## 3C-carborundum [#216], Ir_C, charge +1, no free-carrier scattering, 1e20 defects/cm³
HSE06 (partly with r²SCAN force constants) + T-matrix and Boltzmann transport results
remark: the same calculation in r2SCAN missed its lab check on dopants that give free carriers; from a small supercell, whose images affect the defect strongly
lattice thermal conductivity at 300 K (with only the defect's mass change): 169 W/(m K)

## SiH2CH3/W(110)
rev-vdW-DF2 results
remark: this method missed its lab check
formation energy (against CH4(g), SiH4(g) and H2(g)): -2.22 eV

## TiN (100), bare, full inhibitor layer of pivalic acid (bound by tBuCOOH → C5H9O2* + ½ H2), 1.78 nm² cell, 3.9 molecules per nm²
r²SCAN+rVV10 results
remark: its electronic state is in doubt
mean length of the O-Ti bonds to the surface: 2.08 Å
mean Bader charge of a molecule's largest adsorbed fragment: -0.71 e
change in the cell's dipole moment from the uninhibited surface (positive if its positive end points outward): -0.34 e Å

## transition state of the gas-phase reaction Si(CH3)3(NHSi(CH3)3) + cyclo[NHSiH2NHSiH2] → Si(CH3)3(NHSiH2NHSiH2NHSi(CH3)3), singlet path; second reactant: a molecular model of a silazane ring of two Si; surface modeled: silicon nitride
ωB97X-D3(BJ) results
Si-N distance (longer forming bond): 1.94 Å
Si-N Mayer bond order (longer forming bond): 0.74

## Pd3Te2 [Cmcm], r2SCAN structure, axes a < c < b
r2SCAN results
ballistic conductance per area (across the (111) plane): 0.620 ×10¹⁵ S/m²

## Ti_4 on single-layer WSe2, unreacted with the surface
r²SCAN+rVV10 results
remark: this method missed its lab check
energy of the heaped or upright form less the flat-lying form: -0.53 eV

## W-substituted β-Ga2O3 (C2/m, W on Ga sites, W/(W+Ga) = 8.33 at.%, 3.2×10²¹ cm⁻³), periodic array of neutral dopants, site beside 6 O, at the undoped r2SCAN lattice, site symmetry m, no spin-orbit coupling
HSE06 on r²SCAN geometries results
remark: not checked against measurements; other states lie between the host-like edges
theoretical gap between the doped cell's filled and empty bands (at the sampled k-points): 0.610 eV

## isolated neutral N–Ar diatomic system, lowest electronic state found, head-on collision, by centre-of-mass energy
scalar-relativistic ωB97M-V results
remark: not checked against measurements
distance of closest approach (at 1 eV): 2.145 Å
distance of closest approach (at 3 eV): 1.741 Å
distance of closest approach (at 10 eV): 1.207 Å
distance of closest approach (at 30 eV): 0.972 Å
distance of closest approach (at 100 eV): 0.748 Å
distance of closest approach (at 300 eV): 0.536 Å

## Ru(0001), with a quarter layer of O in hcp hollows (2×2), surface Ru atom (bonded to 9 Ru, and to 2 C of the adsorbate; 1.1 Å below the adsorbate-free surface's top heavy atom; one of 2 alike) beside intact adsorbed benzaldehyde, coverage 0.99 per nm²
r²SCAN+rVV10 results
remark: a bond of the surface opens
shortest bond length Ru-Ru: 2.62 Å
longest bond length Ru-Ru: 2.77 Å
shortest bond length Ru-C (to the adsorbate): 2.38 Å
longest bond length Ru-C (to the adsorbate): 2.46 Å

## cyclo[CH2CH2CH2CH2CH2CH2] adsorbed on Mo/N-terminated β-Mo2N(001)
detailed balance with unit sticking on r²SCAN+rVV10//rev-vdW-DF2 results
remark: the same calculation in rev-vdW-DF2 missed its lab check on binding energies
log10 of the desorption rate constant in s⁻¹ (200 °C): 6.8
log10 of the desorption rate constant in s⁻¹ (300 °C): 8.3
log10 of the desorption rate constant in s⁻¹ (400 °C): 9.2

## HfZrO4 [Cmmm], Ti on Zr's site
HSE06 results
remark: the carriers may be the host's own; a charge may not be stable; a further charge may be stable; this method missed its lab check
highest stable charge: 2 e

## free-standing (110) film of 16 cation layers cut from zinc blende (F-43m) AlN, indexed on a 4.4 × 4.4 × 4.4 Å cell, bare
r²SCAN+rVV10 results
remark: not checked against measurements
spacing between cation layers 1 and 2 (counted from the surface, mean of both faces): 1.303 Å
spacing between cation layers 2 and 3 (counted from the surface, mean of both faces): 1.603 Å
spacing between cation layers 3 and 4 (counted from the surface, mean of both faces): 1.526 Å
spacing between cation layers 4 and 5 (counted from the surface, mean of both faces): 1.548 Å
spacing between cation layers 5 and 6 (counted from the surface, mean of both faces): 1.541 Å
spacing between cation layers 6 and 7 (counted from the surface, mean of both faces): 1.543 Å

## thermal atomic layer deposition of rhodium on Rh(111) from dicarbonyl(ethylcyclopentadienyl)rhodium with CH3OH as the co-reactant, doses: 10 Pa for 2 s then 100 Pa for 10 s, with 5 s purges
a mean-field microkinetic model on optB88-vdW//rev-vdW-DF2 (worse than guessing on published processes) results
remark: this model missed its lab check; the model has no sink for the precursor's carbon, so any that stays limits growth; self-limited growth, with solid C favoured
net Rh growth per cycle (200 °C): 0.38 atoms/nm²
net Rh growth per cycle (300 °C): 2.3 atoms/nm²
net Rh growth per cycle (400 °C): 3.7 atoms/nm²

## Al3Ru2 [#139], chlorine diffusing interstitially, in the fastest direction, within the (001) plane, under 1 bar each of HCl and H2, as if the solution stayed dilute and no compound formed
r²SCAN+rVV10 + harmonic transition-state theory on rescaled r²SCAN geometries and vibrations results
remark: not checked against measurements; reaching this path from the most stable site may cost more
log10 of the permeability in atoms/(m s) (100 °C): -75.5
log10 of the permeability in atoms/(m s) (400 °C): -34.4
log10 of the permeability in atoms/(m s) (800 °C): -15.3

## free-standing (010) slab of monoclinic (P21/c) ZrO2 with 7 cation layers, bare
r²SCAN+rVV10 results
remark: not checked against measurements
surface energy (mean of both faces): 1.6 J/m²
energy relative to the bulk monoclinic (P21/c) phase: 389.7 meV per cation
magnitude of the difference between its faces' vacuum levels: 0.00 eV

## alpha-Al2O3 [R-3c], Ce on Al's site, charge +1, no free-carrier scattering, 1e20 defects/cm³, averaged over directions
r²SCAN + T-matrix and Boltzmann transport results
remark: this method missed its lab check on dopants that give free carriers; the defect's scattering is probably a little low; may not be converged in the phonon mesh
lattice thermal conductivity at 300 K (free paths limited by boundaries to 20 nm): 10.4 W/(m K)
lattice thermal conductivity at 300 K (free paths limited by boundaries to 100 nm): 15.5 W/(m K)
lattice thermal conductivity at 300 K (free paths limited by boundaries to 1000 nm): 21.4 W/(m K)

## IGZO (ZnInGaO4) [#160], Ce_Zn
DD-RSH-CAM results
remark: not checked against measurements
zero phonon line (hole capture at charge +1): 3.34 eV
relaxation energy (hole capture at charge +1): 1.31 eV
mean phonon energy (hole capture at charge +1): 72 meV
lower bound on the Huang Rhys factor (hole capture at charge +1): 18.3
classical barrier to nonradiative capture (hole capture at charge +1): 0.79 eV
emission peak if radiative (hole capture at charge +1): 2.03 eV

## β-gallia, Fe_i, in the lowest form on its migration path
PBEsol results
remark: a rival form or path lies close; the supercell may bias an open shell's anisotropy; not checked against measurements
lowest principal value of the elastic dipole (positive if it expands the crystal) (charge +2, Fermi level at the valence band top): 10.8 eV
middle principal value of the elastic dipole (positive if it expands the crystal) (charge +2, Fermi level at the valence band top): 16.3 eV
highest principal value of the elastic dipole (positive if it expands the crystal) (charge +2, Fermi level at the valence band top): 19.7 eV

## gas-phase reaction MoCl3(OiPr)2 → MoCl2(OiPr)2 + Cl
a collision-limit estimate on ωB97M-V//PBE0-D3(BJ) results
remark: not checked against measurements
log10 of an upper bound on the high-pressure rate constant in s⁻¹ (200 °C): -11.4
log10 of an upper bound on the high-pressure rate constant in s⁻¹ (300 °C): -6.4
log10 of an upper bound on the high-pressure rate constant in s⁻¹ (400 °C): -2.9

## gas-phase reaction B(NH2)(NMe2)2 → B(NH2)(NMe2) + NMe2
a collision-limit estimate on ωB97M(2)//PBE0-D3(BJ) results
remark: not checked against measurements
log10 of an upper bound on the high-pressure rate constant in s⁻¹ (200 °C): -30.6
log10 of an upper bound on the high-pressure rate constant in s⁻¹ (300 °C): -21.7
log10 of an upper bound on the high-pressure rate constant in s⁻¹ (400 °C): -15.5

## germanium atom replacing gallium in a free-standing GaTe monolayer
HSE06 results
remark: such values missed their lab check
transition level above valence band (+1/0): 1.33 eV
transition level below conduction band (+1/0): 0.84 eV
transition level relative to the vacuum level (+1/0): -4.40 eV
transition level above valence band (0/-1): 1.79 eV
transition level below conduction band (0/-1): 0.38 eV
transition level relative to the vacuum level (0/-1): -3.94 eV

## D022 Ga3Hf
r²SCAN + Boltzmann transport results
remark: this method missed its lab check
phonon-limited resistivity at 673 K (along a): 26.1 μΩ cm
phonon-limited resistivity at 673 K (along c): 28.9 μΩ cm
phonon-limited resistivity at 673 K (averaged over directions): 27.0 μΩ cm

## the reaction Mo(PhMe)* → Mo* + PhMe* on Mo(110)
harmonic transition-state theory on r²SCAN+rVV10//rev-vdW-DF2 results
remark: the same calculation in rev-vdW-DF2 missed its lab check on barriers
log10 of the forward rate constant in s⁻¹ (200 °C): 7.9
log10 of the forward rate constant in s⁻¹ (300 °C): 8.8
log10 of the forward rate constant in s⁻¹ (400 °C): 9.5
log10 of the backward rate constant in s⁻¹ (300 °C, per site at unit coverages): 8.6

## silylation channel of the gas-phase RuCl4 + SiH4 reaction leading to Ru(SiH3)Cl3 + HCl
ωB97X-D3(BJ) results
H-Si distance (reacting bond in the second reactant): 1.48 Å
H-Si Mayer bond order (reacting bond in the second reactant): 0.96

## α-trisilicon tetranitride, Re_Si, on the 6c site with 4 N neighbours at a mean 1.74 Å, with the pure elements as reservoirs
HSE06 results
remark: an unsure finite-size correction; a hybrid suits this metal reservoir poorly; not checked against measurements
formation energy with Fermi level at valence band top (charge -5): 31.65 eV

## elemental silicon (Si), Pd_Si, charge +1, spin 1/2, about C3v symmetry, nucleus: Si with 4 Si at 2.35 to 2.36 Å, 5.85 Å from the atom with the most spin, mean of 3 alike
DD-PBE0 on HSE06 geometries results
net spin on the atom (in its Voronoi cell): 0.012 electrons

## reactant complex of the gas-phase reaction HfCpCl3 + Si(OOH)(OSiH3)3 → Hf(OOSi(OSiH3)3)CpCl2 + HCl, singlet; second reactant: a molecular model of a hydroperoxide; surface modeled: silica
PW6B95-D3(BJ)//ωB97X-D3(BJ) results
remark: not checked against measurements
enthalpy at 298 K relative to the separated reactants: -67.8 kJ/mol

## amorphous In-Ga-Zn-O (In:Ga:Zn = 3:1:1), O atom (bonded to 3 In and 1 Zn; 3.46 Å from the defect) at interstitial H (charge -1; as H on metal; nearest metals Ga at 1.6 Å, Ga at 2.1 Å, Ga at 3.1 Å, In at 3.2 Å and In at 3.2 Å)
r2SCAN results
remark: such values missed their lab check; a learned potential made the glass; usually not the lowest form at this charge
quadrupole coupling C_Q of ¹⁷O: 2.86 MHz
field-gradient asymmetry η: 0.75

## SiCH3 adsorbed on Cu(111)
r²SCAN+rVV10//rev-vdW-DF2 results
remark: the same calculation in rev-vdW-DF2 missed its lab check
formation energy (against CH4(g), SiH4(g) and H2(g)): -0.07 eV

## hydrogen-free a-SiOC containing 9 at.% carbon (Si42C10O64 cell), reaction Si-O + NH3 → Si-NH2 + H-O of one molecule with one Si-O bond, at one 1.61 Å bond picked as typical, with the attacked Si bonded to 4 O, and the leaving O to 2 Si at an angle of 122° to the bond, at the transition state
r²SCAN+rVV10 results
remark: the glass is a bond-switching model
Bader charge of the attacked Si: 3.23 e
Bader charge of the leaving O: -1.55 e
Bader charge of the molecule's N: -1.56 e
Bader charge of the transferred H: 0.64 e

## compacted SiO2 glass, one Kr atom, at one cell's lowest site, centred 2.42 Å from the nearest atom of the undisturbed glass, closest contact Kr to O 2.82 Å
rev-vdW-DF2 on r²SCAN+rVV10 geometries results
remark: not checked against measurements; the glass is a bond-switching model
solution energy (from the free gas, negative if bound): 0.67 eV

## tetragonal (P42/nmc) ZrO2 with La on 3.12% of the cation sites and Ta on 3.12% of the cation sites, stress-free, one quasi-random Zr30LaTaO64 cell
HSE06 on r²SCAN+rVV10 geometries results
remark: the same calculation in r2SCAN+rVV10 missed its lab check
energy relative to the polar Pca21 phase: 28.0 meV per formula unit